Simulation summary

With HSE06 at r²SCAN's lattice, we obtain for a pair made of a F substitutional on C and a Sc substitutional on Si in 4H-silicon carbide (4H polytype, charge +2, C1 symmetry, atom: the defect's F, with 2 Si and 1 Sc as neighbours) a highest single-atom vibrational wavenumber with all other atoms frozen of 417 cm-1.